{"formula": "surface-bound Mo((CH3)3CN) on Mo3Si (110), Si-terminated", "xc": "rev-vdW-DF2", "Bader charge on the adsorbate (net) [e]": -0.61, "ΔWF on adsorption, 1.35 nm² per adsorbate [eV]": -0.78, "highest harmonic wavenumber of the adsorbate [cm-1]": 3009}
{"formula": "HfCl4 adsorbed on the clean TiC(100) surface", "case": "coverage 0.82 per nm², intact", "xc": "r2SCAN+rVV10", "Bader charge on the adsorbate (net, positive for electron loss) [e]": -0.47, "work function shift upon adsorption [eV]": 0.53}
{"formula": "SiCl3 on Si-terminated tetragonal MoSi2(112) with 7.3 preadsorbed N atoms per nm²", "case": "1.24 nm² cell", "xc": "rev-vdW-DF2", "remark": "the surface itself rearranges; the layer rearranges into a lower form than its reference; may include a further rebuilding of the surface", "Bader charge on the adsorbate (net) [e]": -0.24, "adsorbate-induced work function change [eV]": 0.25, "highest harmonic wavenumber of the adsorbate [cm-1]": 546}
{"formula": "COS adsorption complex on fully NH-terminated TiN(111), the NH sitting in the following N layer positions", "case": "coverage 1.08 per nm², intact", "xc": "r2SCAN+rVV10", "remark": "an idealized termination; at best metastable, as a reacted form is lower in r2SCAN+rVV10", "Bader charge on the adsorbate (net, positive for electron loss) [e]": -0.01, "work function shift upon adsorption [eV]": 0.01}
{"formula": "CHCHC on (010)-oriented NiSi with a mixed Ni/Si terminating layer (crystal axes chosen so that b < a < c)", "xc": "rev-vdW-DF2", "Bader charge on the adsorbate (net) [e]": -2.19, "ΔWF on adsorption, 1.16 nm² per adsorbate [eV]": -0.34, "highest harmonic wavenumber of the adsorbate [cm-1]": 3008}
{"formula": "CH3C(CH2)N adsorbed on the Mo(110) surface", "xc": "rev-vdW-DF2", "Bader charge on the adsorbate (net) [e]": -1.20, "ΔWF on adsorption, 1.12 nm² per adsorbate [eV]": -0.49, "highest harmonic wavenumber of the adsorbate [cm-1]": 3021}
{"formula": "CoCp2 adsorbed on hydroxylated monoclinic HfO2(-111), with 2.3 terminal OH, 2.3 bridging OH and 2.3 H2O per nm²", "case": "coverage 0.76 per nm², intact", "xc": "r2SCAN+rVV10", "Bader charge on the adsorbate (net, positive for electron loss) [e]": 0.08, "adsorbate-induced shift of the vacuum level [eV]": -0.49, "absolute Hirshfeld spin moment of the adsorbate [μ_B]": 0.95}
{"formula": "aniline adsorbed on amorphous SiO2 with 4.1 F per nm²", "case": "coverage 0.69 per nm², intact", "xc": "r2SCAN+rVV10", "remark": "one small patch, and a learned potential made the glass; the surface is metastable, as it has a lower form", "Bader charge on the adsorbate (net, positive for electron loss) [e]": 0.04, "adsorbate-induced shift of the vacuum level [eV]": -0.22}
{"formula": "HfCl4/Nb(110), clean surface", "case": "coverage 0.81 per nm², intact", "xc": "r2SCAN+rVV10", "remark": "partly dissociated, with a bond stretched by over 18%; at best metastable, as a reacted form is lower in r2SCAN+rVV10", "Bader charge on the adsorbate (net, positive for electron loss) [e]": -1.54, "work function shift upon adsorption [eV]": -0.47}
{"formula": "(CH3)3CNH on the mixed hafnium/nitrogen-terminated HfN (100) surface", "xc": "rev-vdW-DF2", "remark": "the program warned about an electronic state", "Bader charge on the adsorbate (net) [e]": -0.66, "ΔWF on adsorption, 1.03 nm² per adsorbate [eV]": -0.08, "highest harmonic wavenumber of the adsorbate [cm-1]": 3332}
{"formula": "nitrogen adatom on the bare monoclinic ZrO2 (-111) facet", "case": "coverage 0.75 per nm²", "xc": "r2SCAN+rVV10", "remark": "a bond of the surface opens", "Bader charge on the adsorbate (net, positive for electron loss) [e]": -0.52, "adsorbate-induced shift of the vacuum level [eV]": 0.20, "absolute Hirshfeld spin moment of the adsorbate [μ_B]": 0.51}
{"formula": "SiI2N(C(CH3)(NCH(CH3)2))(CH(CH3)2) adsorbed at the CoSi(100) facet with mixed cobalt and silicon termination", "xc": "rev-vdW-DF2", "remark": "some starts fell apart, so it may be short-lived", "Bader charge on the adsorbate (net) [e]": -0.27, "ΔWF on adsorption, 1.56 nm² per adsorbate [eV]": -0.69, "highest harmonic wavenumber of the adsorbate [cm-1]": 3102}